Within r²SCAN, the NiSb/InP(001) contact is found to have an areal energy density of the interface of 0.87 J/m².

Within r²SCAN, Ni3Sn4 on GaAs(110) is found to have an areal energy density of the interface of 0.85 J/m².

the LaIr₂/SiGe(001) contact was studied in r²SCAN, where its areal energy density of the interface equals -0.33 J/m².

Within r²SCAN, the YTe/N-terminated diamond(111) contact is found to have an areal energy density of the interface of 3.46 J/m².